Q: What does r²SCAN give for the (010) facet of ScIn$_2$GaN$_4$ in C2/m (6.4 Å film)?
A: The E$_{vac}$ − E$_{VBM}$ is 4.71 eV.

Task: estimate the r²SCAN result for the (11-20) facet of Sn$_2$GeSe$_3$ in P3m1 (4.1 Å film).
Answer: E$_{vac}$ − E$_{VBM}$ 4.95 eV

Q: What does PBEsol give for an antimony substitutional on selenium (Sb$_{Se}$) in a sheet of ordered SnS$_{1.5}$Se$_{0.5}$ (1 in 6) (remark: doubtful)?
A: The E$_{vac}$ − E$_{VBM}$ is 6.01 eV.

Q: What does LDA give for the (010) facet of CuIn$_2$Se$_3$Cl in Cm (8.2 Å film)?
A: The E$_{vac}$ − E$_{VBM}$ is 5.05 eV.

Task: estimate the HISS result for the (100) facet of BaIn$_2$Te$_4$ in I422 (8.5 Å film).
Answer: E$_{vac}$ − E$_{VBM}$ 6.28 eV

Q: What does LDA give for the (11-20) facet of AlGeP in P3m1 (9.8 Å film)?
A: The E$_{vac}$ − E$_{VBM}$ is 5.14 eV.

Q: What does r²SCAN give for the (010) facet of Mg$_2$CdZnO$_4$ in Cm (6.7 Å film)?
A: The E$_{vac}$ − E$_{VBM}$ is 5.84 eV.

Q: What does MS1 give for the (010) facet of Ga$_2$Al$_3$P$_4$As in Imm2 (5.8 Å film) (remark: doubtful: the cell isn't fully relaxed)?
A: The E$_{vac}$ − E$_{VBM}$ is 5.70 eV.

Task: estimate the rVV10 result for a two-dimensional crystal of ordered Hf$_{0.75}$Ti$_{0.25}$S$_2$ in R-3m (2 layers).
Answer: E$_{vac}$ − E$_{VBM}$ 6.40 eV

Task: estimate the HSE06 result for the (110) facet of Co$_3$In$_2$O$_8$ in C2/m (9.9 Å film) (remark: doubtful).
Answer: E$_{vac}$ − E$_{VBM}$ 5.66 eV

Q: What does HSE06 give for the (11-20) facet of ordered GaP$_{0.4}$Sb$_{0.6}$ in R3m (6.2 Å film)?
A: The E$_{vac}$ − E$_{VBM}$ is 5.26 eV.

Q: What does r²SCAN+D3(BJ) give for a two-dimensional crystal of Hf$_3$Ti$_2$S$_2$Se$_8$ in C2/m (1 layer)?
A: The E$_{vac}$ − E$_{VBM}$ is 5.75 eV.

Q: What does PBEsol give for the (11-20) facet of BeCd$_2$ZnS$_4$ in R3m (7.7 Å film)?
A: The E$_{vac}$ − E$_{VBM}$ is 6.11 eV.

Task: estimate the r²SCAN+SOC result for the (110) surface of Ba3ZnN2O in P4/mmm (8.6 Å film).
Answer: E$_{vac}$ − E$_{VBM}$ 2.41 eV

Task: estimate the LDA result for the (110) facet of Zr$_2$Ni$_2$GaSb in I-42d (4.2 Å film).
Answer: E$_{vac}$ − E$_{VBM}$ 4.03 eV

Q: What does optPBE-vdW give for a two-dimensional crystal of Si$_2$Se?
A: The E$_{vac}$ − E$_{VBM}$ is 4.90 eV.

Task: estimate the rev-vdW-DF2 result for a sheet of HfZr3S8 in R-3m (2 layers).
Answer: E$_{vac}$ − E$_{VBM}$ 6.56 eV

Task: estimate the HISS result for the (001) facet of AgGaOS in P2$_1$/c (5.8 Å film).
Answer: E$_{vac}$ − E$_{VBM}$ 7.13 eV

Q: What does TASK give for the (001) facet of CsBeF$_3$ in P2$_1$2$_1$2$_1$ (6.5 Å film)?
A: The E$_{vac}$ − E$_{VBM}$ is 7.47 eV.

Q: What does vdW-DF3-opt1 give for the (001) facet of CuBiO$_3$ in P2$_1$/c (16.7 Å film)?
A: The E$_{vac}$ − E$_{VBM}$ is 5.65 eV.

Task: estimate the sX-LDA result for the (11-20) facet of LaAuAsH in P3m1 (13.0 Å film).
Answer: E$_{vac}$ − E$_{VBM}$ 4.43 eV

Q: What does LDA give for the (11-20) surface of Ba2SnTe3 in P-3m1 (9.5 Å film)?
A: The E$_{vac}$ − E$_{VBM}$ is 4.03 eV.

Task: estimate the HSE06 result for the (110) surface of Al2GeSe in I-42d (10.1 Å film).
Answer: E$_{vac}$ − E$_{VBM}$ 5.39 eV

Q: What does PBEsol give for the (10-10) facet of PbSnPo$_2$ in R-3m (8.0 Å film)?
A: The E$_{vac}$ − E$_{VBM}$ is 4.49 eV.

Q: What does LDA give for the (010) facet of Ga$_2$SSe$_2$ in Cm (9.4 Å film)?
A: The E$_{vac}$ − E$_{VBM}$ is 5.66 eV.

Q: What does HISS+SOC give for the (100) facet of Mg$_2$HgZnS$_4$ in I-42m (11.3 Å film)?
A: The E$_{vac}$ − E$_{VBM}$ is 6.83 eV.

Q: What does HISS give for a tellurium substitutional on sulfur (Te$_{S}$) (site 3 of 7) in a sheet of ordered WS$_{1.4}$Se$_{0.6}$ (1 in 14) (remark: doubtful)?
A: The E$_{vac}$ − E$_{VBM}$ is 5.94 eV.

Task: estimate the LDA result for the (110) facet of ZrMoO$_4$ in I4$_1$/amd (8.8 Å film) (remark: doubtful).
Answer: E$_{vac}$ − E$_{VBM}$ 3.90 eV

Task: estimate the OFR2 result for the (010) facet of Cd$_3$SSe$_2$ in Cc (19.1 Å film).
Answer: E$_{vac}$ − E$_{VBM}$ 5.69 eV

Task: estimate the r²SCAN result for a sheet of SrBiSe2F (remark: doubtful: the cell's symmetry or starting geometry may have kept it from a lower structure).
Answer: E$_{vac}$ − E$_{VBM}$ 5.40 eV

Q: What does r²SCAN give for the (100) facet of YHOSe in P2$_1$/m (5.1 Å film)?
A: The E$_{vac}$ − E$_{VBM}$ is 5.64 eV.

Task: estimate the HSE06 result for the (010) facet of Ga$_2$AlAsTe$_3$ in Cm (6.1 Å film).
Answer: E$_{vac}$ − E$_{VBM}$ 5.04 eV